W$_{3}$TiC$_{2}$Si$_{2}$ (No. 156) by MS0 => volume 12.7 Å³/atom
ZrV$_{4}$Hf (No. 216), fixed ZrV$_{4}$W cell by r2SCAN+rVV10 (remark: doubtful: the average over energy may be far from the value at the Fermi level itself, and can even change the other way) => density of states within about 0.2 eV of the Fermi level 1.721 states/eV per atom